First-principles data

## AuZnIn (space group F-43m)
r2SCAN meta-GGA results
density: 10.02 g/cm³
energy above competing phases: 28 meV/atom
cohesive energy: 2.66 eV/atom
states at Fermi level: 0.33 per eV per atom

## half-Heusler SnGaLi (space group F-43m)
PBEsol, at 300 K with vibrations results
volume at 300 K with vibrations by PBEsol: 21.89 Å³ per atom

## V5Cs3O14 (space group P31m)
DFT (PBEsol) results
computed band gap: 2.24 eV

## Cs2Te3 (space group Immm)
r2SCAN+rVV10 results
volume: 42.8 Å³ per atom